According to r2SCAN+rVV10, Ga3V3As8 [P-6] has a ΔH$_{f}$ of 0.03 eV atom⁻¹.

According to PBE0@PBE, SnGe7S2Se6 [Pm] (-0.8% biaxial strain in the (001) plane) has a computed VBM–CBM gap of 1.44 eV.

At the DFT-PBEsol level, MoNbRu$_{2}$ [#123] ((100) biaxial strain, ε = +1.5%) (remark: doubtful) shows a ΔE vs. the undeformed cell of 9.555 meV atom⁻¹.

At the HSE06@PBE level, CsCl-type TlBr [Pm-3m] shows a computed lowest direct band-gap energy E$_{dir}$ of 2.267 eV. As measured, it has a smallest direct gap of 3.02 eV.

According to PET-OMat-S (machine-learned potential), In$_{2}$S$_{2}$Te [#139] (remark: doubtful: it relaxed to a cell whose proportions differ from the given one's by over 8%) has an elastic stiffness coefficient c$_{11}$ of -22.60 GPa, an elastic stiffness coefficient c$_{12}$ of 125.3 GPa, an elastic stiffness coefficient c$_{13}$ of 50.37 GPa, an elastic stiffness coefficient c$_{33}$ of 59.54 GPa and an elastic stiffness coefficient c$_{44}$ of -16.77 GPa.

At the DFT-r2SCAN level, cubic Cl$_{3}$KPb shows a bulk modulus B of 25 GPa.

At the DFT-r2SCAN level, C$_{2}$N$_{4}$Nb$_{3}$W$_{3}$ [#8] ((001) biaxial strain, ε = +2.25%) shows a mean atomic volume of 10.8 Å3/atom.

According to DFT (LDA), yttrium phosphide [#216] has a computed lowest direct band-gap energy E$_{dir}$ of 1.470 eV. When YP (Fm-3m) is measured, the band gap is 1.0 eV.

According to DFT-PBE, ordered Si$_{1.5}$Sn$_{0.5}$C [#156] ((0001) biaxial strain, ε = -1.2%) has a N(E) within ~0.2 eV of E$_{F}$ of 0.109 states/eV per atom, a ΔE vs. the undeformed cell of 2.653 meV atom⁻¹ and a direction-averaged in-plane stress σ$_{ip}$ (positive for tension) of -2.247 GPa.

According to DFT-PBEsol, CsCl-type CoTi has a magnetic moment per atom of 0.39 μB per atom.

At the DFT-PBE level, WC-type niobium nitride [#187] shows a ΔH$_{f}$ of -1.17 eV atom⁻¹. Experiment gives NbN (phase not stated) a formation enthalpy of -59 kcal/mol, or -1.28 eV/atom (298 K).

At the DFT-PBEsol level, Cs2AgBiBr6 [I4/mmm] shows a mean atomic volume of 35.1 Å3/atom.

According to DFT (LDA), AlGa$_{3}$P$_{3}$Sb [#156] has a ΔH$_{f}$ of -0.27 eV atom⁻¹.

At the HSE03 level, hexagonal GST-147 [#164] ((0001) biaxial strain, ε = -1.2%) shows a computed lowest direct band-gap energy E$_{dir}$ of 0.467 eV.

According to GW (G0W0 from PBEsol), AlCu$_{2}$InO$_{4}$ [#164] ((10-10) biaxial strain, ε = +3%) has a computed VBM–CBM gap of 1.46 eV.

According to PBE+U, O$_{5}$Rb$_{4}$V$_{2}$ [#14] has a ΔH$_{f}$ of -1.94 eV atom⁻¹.